DFT results

| Crystal | Space group | System | Functional | Calculated band gap [eV] |
|---|---|---|---|---|
| rhombohedral Zn₂PBr | R3m, rhombohedral | +2% biaxial strain in (0001), no Poisson relaxation | PBE+D3(BJ) | 0.00 |